| crystal | space group | case | theory | calculated band gap [eV] |
|---|---|---|---|---|
| TaVGa2 | Amm2 | +0.8% (001) biaxial strain | PBEsol | 0.00 |
| La3Sb2Te | P-3m1 | at the lattice parameters of Y3Sb2Te | LDA | 0.00 |
| IrAsS | Pca21 | - | DD-r²SCANH | 2.06 |
| ordered WS1.5Te0.5 | P1 | - | r²SCAN+D3(BJ) | 0.95 |
| SeS2 | C2 | - | HISS | 2.75 |
| GeP | C2/m | - | HSE06+D3(BJ) | 0.00 |
| K4GaI5 | I4 | on the lattice of Rb4GaI5 | r2SCAN | 3.73 |
| GaAl2PBi2 | Imm2 | - | HSE06 | 0.20 |
| Ca3At4I2 | P-1 | - | HSE06+D3 | 4.27 |
| YGa3N4 | I-42m | - | HSE06 | 2.91 |
| HgZn4SSe4 | R3m | -0.5% biaxial strain in the (10-10) plane | r2SCAN | 0.70 |
| Na2LiAu3C6 | R32 | - | WC | 1.74 |
| Te2P2Se | C2/m | - | HSE06+D3(BJ) | 0.57 |
| MgCd3Hg2S6 | P3m1 | +1.6% uniaxial strain along [11-20], other dimensions held | PBEsol | 0.37 |
| ordered Mg0.25Cd0.25Zn0.5Se0.25S0.75 | Cm | - | CAM-B3LYP | 5.55 |
| CaInSiH | P3m1 | - | HSE06 | 0.82 |